Calculated properties

| Formula | Space group | System | Theory | Remark | Result |
|---|---|---|---|---|---|
| monoclinic HfO2 | P21/c | S on O's site next to Sc on Hf's site, in its lowest form at each charge | HSE | not checked against measurements | ΔE_form at ε_vol = -1.5% (hydrostatic), q = +1, E_F at VBM 107 meV; ΔE_form at ε_vol = +1.5% (hydrostatic), q = +1, E_F at VBM -117 meV; change in defect formation energy at -2% biaxial strain in the (001) plane for charge state +1, with the Fermi level at the VBM 377 meV; change in defect formation energy at +2% biaxial strain in the (001) plane for charge state +1, with the Fermi level at the VBM -404 meV; ΔE_f (q = +1, E_F = E_VBM) at -1% strain under uniaxial stress along [100] 36 meV; ΔE_f (q = +1, E_F = E_VBM) at +1% strain under uniaxial stress along [100] -38 meV |
| 4H-SiC | P63mc | As on Si's site next to Mg on Si's site, in its lowest form at each charge | HSE | not checked against measurements | ΔE_f (q = 0) at a hydrostatic volume change ΔV/V_0 = -1.5% 204 meV; ΔE_f (q = 0) at a hydrostatic volume change ΔV/V_0 = +1.5% -201 meV; formation energy at -2% (001) biaxial strain relative to the unstrained crystal, q = 0 449 meV; formation energy at +2% (001) biaxial strain relative to the unstrained crystal, q = 0 -487 meV; ΔE_form (-1% strain, uniaxial stress ∥ [100], q = 0, most stable orientation) 60 meV; ΔE_form (+1% strain, uniaxial stress ∥ [100], q = 0, most stable orientation) -125 meV |
| sapphire (alumina) | - | defect pair of carbon at the oxygen position and gallium at the aluminum position, most stable geometry for each charge state | HSE | the supercell may bias an open shell's anisotropy; not checked against measurements | ΔE_form at ε_vol = -1.5% (hydrostatic), q = -1, E_F at VBM 236 meV; ΔE_form at ε_vol = +1.5% (hydrostatic), q = -1, E_F at VBM -232 meV; change in defect formation energy at -2% biaxial strain in the (001) plane for charge state -1, with the Fermi level at the VBM 466 meV; change in defect formation energy at +2% biaxial strain in the (001) plane for charge state -1, with the Fermi level at the VBM -683 meV; E_form(ε = -1%) − E_form(ε = 0), uniaxial σ ∥ [100], q = -1, E_F = E_V, lowest-energy orientation 60 meV; E_form(ε = +1%) − E_form(ε = 0), uniaxial σ ∥ [100], q = -1, E_F = E_V, lowest-energy orientation -142 meV |